TaW2Mo4 (I4mm), neutral Ta-on-W antisite (8-fold site), 35-atom cell
functional: HSE06
D(E) averaged from about 0.4 eV below to about 0.4 eV above EF: 0.328 states/eV per atom